Task: estimate the HSE06 result for marcasite-type ruthenium dinitride.
Answer: N(E) within ~0.2 eV of EF 0.221 states/eV per atom

Q: What does r2SCAN+SOC give for a neutral missing palladium atom (VPd) in tetragonal HfPd₂Cu in P4/mmm, tetragonal (32-atom cell, μi = μi(pure element)) (remark: doubtful: it includes the strain energy of another functional's geometry)?
A: The energy of formation is 2.46 eV.

Task: estimate the MACE-MPA-0 (machine-learned potential) result for the (100) surface of tetragonal Fe₃Al₄ in I4/mmm, tetragonal (thickness t = 5.9 Å).
Answer: E_surf 1.82 J m-2

Task: estimate the PBEsol result for the (100) surface of tetragonal MoPtNi₂ in I-4m2, tetragonal (thickness t = 5.4 Å).
Answer: N(E) within ~0.2 eV of EF 1.179 states/eV per atom

Task: estimate the PBEsol+DMFT result for tetragonal Co₂NiGa₃ in P4/mmm, tetragonal.
Answer: maximum long-time d-shell magnetic moment in the paramagnetic phase 0.186 μB, largest unscreened (instantaneous) d-shell local moment 1.373 μB and quasiparticle mass renormalization 1.399

Q: What does HSE06 give for Sr2OTe in Cmcm?
A: The average volume per atom is 28.6 Å3/atom.

Task: estimate the PBEsol result for a slab model of the (101) surface of V₈Pt (~11 Å slab cut parallel to {310} of the cubic parent structure, with Ta occupying the outermost V sites).
Answer: workfunction 3.88 eV

Q: What does HSE06 give for oxygen-site sulfur (S(O)) (site 1 of 3) in monoclinic calcium metavanadate in C2/m, monoclinic (1 in every 36 substituted)?
A: The substitution energy E_sub is 2.85 eV.

Q: What does r2SCAN+rVV10 give for the (11-20) surface of trigonal La₂LuScO₆ in P3m1, trigonal (thickness t = 5.6 Å)?
A: The VBM depth below vacuum is 4.11 eV.

Task: estimate the PET-OMat-S (machine-learned potential) result for monoclinic InGaS₂ in C2/c, monoclinic.
Answer: ΔHf -0.56 eV atom⁻¹

Task: estimate the HSE06 result for Ti substituting for Al in In4AlSb5 in I-4 (1 in 4) (remark: doubtful: the run may have ended in a false, metastable or unconverged electronic or spin state).
Answer: calculated max. energy gap near EF 0.807 eV, calculated gap between the highest occupied and lowest unoccupied levels 0.158 eV and largest local magnetic moment (spin contribution) 0.030 μB

Q: What does PET-OMAD-S+D3(BJ) (machine-learned potential) give for monoclinic In₅Ga₃TeSe₇ in Pm, monoclinic?
A: The GH is 17.35 GPa, the E_VRH is 44.61 GPa and the Hill-averaged Poisson ratio is 0.286.